Computed values

rev-vdW-DF2 gives monoclinic NbMo₂SSe₅ [Cm] an E_form of -0.8 eV per atom.